First-principles data

rhombohedral Sb4Se3 (space group R-3m) by r2SCAN+rVV10 → E_f -0.19 eV per atom
tetragonal La5GaSn2 (space group I4/mcm) by r2SCAN → smallest gallium–gallium separation d_min 3.24 angstrom, smallest lanthanum–lanthanum separation d_min 3.24 angstrom, La–Ga nearest-neighbor distance 3.28 angstrom, La–Sn nearest-neighbor distance 3.30 angstrom
hexagonal La3NiAlS7 (space group P63) by r2SCAN → CBM effective mass 6.30 m_e
Ca3GaSi3 (space group Imm2) by r2SCAN → imaginary dielectric function ε_2 (interband only) at 0.5 eV 18, imaginary dielectric function ε_2 (interband only) at 0.75 eV 19, imaginary dielectric function ε_2 (interband only) at 1 eV 19, imaginary dielectric function ε_2 (interband only) at 1.25 eV 14, imaginary dielectric function ε_2 (interband only) at 1.5 eV 9.5, imaginary dielectric function ε_2 (interband only) at 2 eV 7.0
Y2PdSn (space group P21/m) by r2SCAN → resistivity–mean free path product along the worst axis 133 ×10⁻¹⁶ Ω m²
trigonal TlSc(SO4)2 (space group P-3m1) by r2SCAN → thallium electric field gradient (V_zz) 1.62 ×10²¹ V/m², η_Q(Tl) 0.00, scandium electric field gradient (V_zz) 0.21 ×10²¹ V/m², η_Q(Sc) 0.00, absolute value of eQV_zz/h at the scandium nucleus 1.14 MHz, highest nuclear quadrupole resonance frequency of scandium 0.243 MHz
hexagonal Ti4CuSnC2 (space group P-6m2) by r2SCAN → mean Ti Bader volume 9.8 Å3, mean Cu Bader volume 20.1 Å3, mean Sn Bader volume 25.1 Å3, mean C Bader volume 13.4 Å3
RbUTaO6 (space group Imma) by r2SCAN → rubidium electric field gradient (V_zz) -0.89 ×10²¹ V/m², η_Q(Rb) 0.39, absolute value of eQV_zz/h at the rubidium nucleus 2.86 MHz, highest nuclear quadrupole resonance frequency of rubidium 1.47 MHz, uranium electric field gradient (V_zz) 6.73 ×10²¹ V/m², η_Q(U) 0.71